First-principles data

Within r²SCAN, Ga3Al2As5 [I-4m2] (+1% biaxial strain parallel to (001)) is found to have a strain-induced change in total energy of 1.639 meV/atom and a mean in-plane stress σ∥ (positive = tensile) of 1.184 GPa.